First-principles data

gaseous Nb(vinyl)F4⁺, doublet, cation of: tetrafluoro(vinyl)niobium by ωB97X-D3(BJ) → zero-point vibrational energy 1.331 eV